DFT results

Calculations on CHCCCHCHC adsorbed on O-precovered Rh(211) with 5.6 O atoms per nm² (1.07 nm² cell) with optB88-vdW//rev-vdW-DF2 (remark: the same calculation in rev-vdW-DF2 missed its lab check on clean surfaces; the layer rearranges into a higher form than its reference, and a lower one may exist; the search may have missed a lower arrangement of the layer) yield an E_f (vs. CH4(g), H2(g)) of 7.28 eV and an adsorption energy relative to that on the clean surface (positive = destabilized) of 1.21 eV.
Calculations on SiHCl2 on TaSi2(10-12) with Si termination and an I precoverage of 6.5 per nm² (1.53 nm² cell) with r2SCAN+rVV10//rev-vdW-DF2 (remark: the same calculation in rev-vdW-DF2 missed its lab check on clean surfaces; the surface itself rearranges; the layer rearranges into a higher form than its reference, and a lower one may exist; an adsorbed state may be short-lived; the search may have missed a lower arrangement of the layer) yield an E_form (ref. HCl(g), SiH4(g), H2(g)) of -1.31 eV and an adsorption energy relative to that on the clean surface (positive = destabilized) of 1.26 eV.
With HSE06, we obtain for a near-interface H_i at the GaN(0001)/Al2SiO5 interface (1.8 Å into the GaN from interface 1, the Ga face, (0001), of GaN against Al2SiO5, bonded to 1 N at charge +1, bonded to 1 Ga at charge -1, Fermi level at the VBM of GaN, against H2 molecules) (remark: one site in one model; the H stays a proton, with its electrons on the stack's own atoms; not checked against measurements) an E_form(q = 0) of 2.08 eV.
With rev-vdW-DF2, we obtain for H on NbSi2(10-12), Si-terminated and precovered with 11.7 Si adatoms/nm² (1.53 nm² cell) (remark: this method missed its lab check on clean surfaces; the layer has a lower arrangement that the search missed) a ΔE_f (vs. H2(g)) of -0.54 eV and an adsorption energy relative to that on the clean surface (positive = destabilized) of -0.09 eV.
Calculations on oxygen interstitial near the heterointerface of an amorphous Al2O3 film on amorphous In3GaZn2O8 (5.6 Å into the amorphous Al2O3 from interface 1, bonded to 1 Al + 1 O at charge 0, bonded to 3 Al at charge -2, Fermi level at the VBM of amorphous In3GaZn2O8, against O2 molecules) with HISS (remark: one site in one model; not checked against measurements) yield an E_form(q = 0) of 0.88 eV and an E_form(q = -2) of 6.04 eV.
With optB88-vdW//rev-vdW-DF2, we obtain for adsorbed SiH2Cl on the mixed Co/Si-terminated (100) surface of CoSi with an ethylcyclopentadienyl (EtCp) precoverage of 1.9 per nm² (1.56 nm² cell) (remark: the same calculation in rev-vdW-DF2 missed its lab check on clean surfaces) an E_form (ref. SiH4(g), HCl(g), H2(g)) of -2.05 eV.
Calculations on near-interface H interstitial in GeO2/Ge(111) (6.2 Å into the Ge from interface 1, bonded to 2 Ge at charge +1, bonded to 1 Ge at charge -1, Fermi level at the VBM of Ge, against H2 molecules) with HSE06 (remark: one site in one model; not checked against measurements) yield an E_form(q = +1) of 1.23 eV, an E_form(q = 0) of 1.74 eV and an E_form(q = -1) of 1.86 eV.
With r2SCAN+rVV10//rev-vdW-DF2, we obtain for Ti(CH3CH(CH3)O)3(CH3C(CH3)O) adsorbed on Si/Ti-terminated Ti5Si3(0001) (remark: the same calculation in rev-vdW-DF2 missed its lab check; run without spin, with rev-vdW-DF2's change with spin added; the program warned about an electronic state) a formation energy ΔE_f with respect to solid titanium and gaseous CH4, H2O and H2 of 1.91 eV.